Calculated properties

RPBE run on oxygen atom bound to the bare nickel(111) surface, 1.20/nm² coverage finished: shortest O-Ni bond length between adsorbate and surface = 1.85 Å